Simulation summary

Crystal	Method	Remark	Result	expt.
Ta<sub>4</sub>AlC<sub>3</sub> (0001) (P6<sub>3</sub>/mmc)/Bi<sub>2</sub>GeO<sub>5</sub> (100) (Cmc2<sub>1</sub>) Schottky contact	r2SCAN+rVV10 with HSE06 band edges	this method failed a lab check: a barrier's change between two metals on one substrate	n-SBH 1.29 eV; p-SBH 2.25 eV	-
Ti (10-11) (P6<sub>3</sub>/mmc)/InS (101) (Pnnm) Schottky contact	r2SCAN+rVV10 with HSE06 band edges	this method failed a lab check: a barrier's change between two metals on one substrate	n-SBH 0.735 eV; p-SBH 1.15 eV	-
Ru (10-10) (P6<sub>3</sub>/mmc)/BaZnO<sub>2</sub> (10-10) (P3<sub>1</sub>21) Schottky contact	r2SCAN+rVV10 with HSE06 band edges	this method failed a lab check: a barrier's change between two metals on one substrate	n-SBH 1.53 eV; p-SBH 2.45 eV	-
Nb<sub>2</sub>GaC (0001) (P6<sub>3</sub>/mmc)/Sr<sub>3</sub>P<sub>2</sub>O<sub>8</sub> (0001) (R-3m) Schottky contact	r2SCAN+rVV10 with HSE06 band edges	this method failed a lab check: a barrier's change between two metals on one substrate	n-SBH 4.49 eV; p-SBH 3.04 eV	-
Pb (111)/ZrSiO<sub>4</sub> (100) interface	r2SCAN+rVV10 with HSE06 band edges	-	n-SBH 1.70 eV	-
Fm-3m Al(111) on Pn-3m Cu2O(111)	r2SCAN+rVV10 with HSE06 band edges	this method failed a lab check: a barrier's change between two metals on one substrate	n-SBH 0.918 eV; p-SBH 1.03 eV	-
Nb (110) (Im-3m)/CaCN<sub>2</sub> (01-12) (R-3m) Schottky contact	r2SCAN+rVV10 with HSE06 band edges	this method failed a lab check: a barrier's change between two metals on one substrate	n-SBH 1.44 eV; p-SBH 3.41 eV	-
Sr on ZnTe(001)	r2SCAN with HSE06 band edges	this method failed a lab check: a barrier's change between two contacts on one III–V crystal; this method failed a lab check: a barrier's change between two nitrides or other such compounds on Si or Ge	n-SBH -0.0325 eV; p-SBH 1.99 eV	-
Gd<sub>2</sub>BiO<sub>2</sub> (001) (I4/mmm)/ZrSe<sub>2</sub> (0001) (P-3m1) Schottky contact	r2SCAN+rVV10 with HSE06 band edges	this method failed a lab check: a barrier's change between two metals on one substrate; 4f levels left out	n-SBH 0.122 eV; p-SBH 0.723 eV	-
TiN (100) (Fm-3m)/MnTe (10-10) (P6<sub>3</sub>/mmc) Schottky contact	r2SCAN+rVV10 with HSE06 band edges	this method failed a lab check: a barrier's change between two metals on one substrate	n-SBH 0.227 eV; p-SBH 0.838 eV	-
IrSi (101) (Pnma)/B<sub>4</sub>C (010) (Cm) Schottky contact	r2SCAN+rVV10 with HSE06 band edges	this method failed a lab check: a barrier's change between two metals on one substrate	n-SBH 2.06 eV; p-SBH 1.72 eV	-
W<sub>5</sub>Si<sub>3</sub> (110) (I4/mcm)/TiO<sub>2</sub> (100) (P4<sub>2</sub>/mnm) Schottky contact	r2SCAN+rVV10 with HSE06 band edges	this method failed a lab check: a barrier's change between two metals on one substrate	n-SBH 0.452 eV; p-SBH 2.92 eV	-
AlB<sub>2</sub> (10-12) (P6/mmm)/KLaO<sub>2</sub> (0001) (R-3m) Schottky contact, lattice match 2	r2SCAN+rVV10 with HSE06 band edges	this method failed a lab check: a barrier's change between two metals on one substrate	n-SBH 4.43 eV; p-SBH 0.700 eV	-
Ir (001)/Sc<sub>2</sub>O<sub>3</sub> (110) interface	r2SCAN+rVV10 with HSE06 band edges	-	n-SBH 2.74 eV	-
CoSi<sub>2</sub> (111)/1L InSe junction	r2SCAN+rVV10 with HSE06 band edges	this method failed a lab check: a barrier's change between two contacts, against spectra	n-SBH 0.656 eV; p-SBH 1.76 eV	-
Cu (111)/baddeleyite-type ZrO<sub>2</sub> (001) interface	r2SCAN+rVV10 with HSE06 band edges	-	n-SBH 1.27 eV	Cu on ZrO2: Schottky barrier for electrons 3.25 eV (ALD film on (100) Si, internal photoemission)